## TiSeS4 (space group P2/m), -2.4% (100) biaxial strain
LDA results
median energy of the optical transitions: 1.915 eV

## rhombohedral double perovskite Ba2BiSbO6, -0.5% (0001) biaxial strain
PBEsol results
median energy of the optical transitions: 6.725 eV
energy relative to the unstrained cell: 0.623 meV/atom
mean in-plane stress, positive in tension: -1.107 GPa

## CdSnMg2O4 (space group Pmm2)
r2SCAN results
median energy of the optical transitions: 4.699 eV

## Ba2CuInO3S (space group P4/nmm), [110]–[001] shear strain: +3%
MN15 results
median energy of the optical transitions: 9.692 eV

## In2SSe2 (space group I41md), at 2 GPa
r2SCAN results
median energy of the optical transitions: 5.696 eV

## Rb4Te3Se (space group Pm), on the lattice of Cs4Te3Se
PBEsol results
median energy of the optical transitions: 4.406 eV

## Tl2ZnF4 (space group I4/mmm), +2% biaxial strain in the (001) plane, other dimensions held
r2SCAN results
median energy of the optical transitions: 7.824 eV
energy relative to the unstrained cell: 3.586 meV/atom
mean in-plane stress, positive in tension: 2.070 GPa

## Pb3HgSe2Te2 (space group Amm2)
r2SCAN results
median energy of the optical transitions: 2.655 eV

## chalcopyrite CuGaSe2 (space group I-42d)
r2SCAN results
median energy of the optical transitions: 4.253 eV

## Mg4ZnSe5 (space group R-3m)
PBEsol results
median energy of the optical transitions: 5.113 eV

## lithium nitride (space group Cmcm)
HSE06+BSE results
median energy of the optical transitions: 4.737 eV

## TaReTe4 (space group Pmmn)
r2SCAN+rVV10 results
median energy of the optical transitions: 3.259 eV

## SnTiF6 (space group Fm-3m)
HSE06+BSE results
median energy of the optical transitions: 4.875 eV

## K2LiScBr6 (space group I4/m)
HSE06 results
median energy of the optical transitions: 9.674 eV

## YAlO2S (space group P4mm)
r2SCAN results
median energy of the optical transitions: 8.405 eV

## BiAsSb2S3Te3 (space group Pm)
rev-vdW-DF2 results
median energy of the optical transitions: 1.719 eV

## tetragonal bismuth titanate, P = 7.5 GPa
r2SCAN results
median energy of the optical transitions: 6.264 eV

## Zn2Hg2SSe2Te (space group Amm2)
r2SCAN results
median energy of the optical transitions: 3.966 eV

## CdZrSi2O7 (space group C2)
PBEsol results
median energy of the optical transitions: 9.718 eV

## xenon (space group Im-3m)
LDA results
median energy of the optical transitions: 9.535 eV

## Bi2InO4F (space group C2/m), -1.6% (001) biaxial strain
PBEsol results
median energy of the optical transitions: 6.100 eV
energy relative to the unstrained cell: 4.939 meV/atom
mean in-plane stress, positive in tension: -3.191 GPa

## chalcopyrite silver indium selenide, +1.6% [001] uniaxial strain
r2SCAN results
median energy of the optical transitions: 4.105 eV
energy relative to the unstrained cell: 0.484 meV/atom
uniaxial stress, positive in tension: 0.361 GPa

## HfZrTiSnS8 (space group P2/m)
SCAN results
median energy of the optical transitions: 4.037 eV

## Bi2SeO6 (space group Cmce)
r2SCAN results
median energy of the optical transitions: 6.586 eV